Compound & Symmetry & System & Method & Remark & Result \\
\hline
orthorhombic Li$_2$V$_3$O$_7$ & Fmmm, orthorhombic & - & PBE+U & - & lattice constant a 5.845 Å; b lattice parameter 11.31 Å; cell length c 15.99 Å \\
orthorhombic Pb$_2$CuO$_3$ & Immm, orthorhombic & - & WC & doubtful: it includes the strain energy of another functional's geometry & formation enthalpy -0.8 eV per atom \\
monoclinic ordered W$_{0.375}$Mo$_{0.625}$N & Cm, monoclinic & +1.5% uniaxial strain along [001] & r2SCAN+rVV10 & - & DOS near E$_F$ (about ±0.4 eV) 0.364 states/eV per atom; elastic strain energy 3.985 meV atom⁻¹; stress along the uniaxial loading direction (positive for tension) 8.408 GPa \\
Y3Ru & Pnma & -3% biaxial strain in the (001) plane & LAK & - & V/N 27 A^3/atom \\
trigonal Cd$_3$S$_2$Se & P3m1, trigonal & -1% biaxial strain in the (0001) plane & GGA-PBE & - & calculated band-gap energy 0.6 eV \\
SnSiGe2 & P3m1 & - & r²SCAN & doubtful: it includes the strain energy of another functional's geometry & formation enthalpy 0.1 eV per atom \\
orthorhombic barium plumbate & Imma, orthorhombic & +1% uniaxial strain along [100] & GGA-PBEsol & doubtful: the gap is so narrow that the bands may be inverted & hole effective mass (harmonic mean over directions) 1.625 m_0 \\
Ca2TiSnO6 & Pmm2 & - & GGA-PBEsol & - & formation enthalpy -2.7 eV per atom \\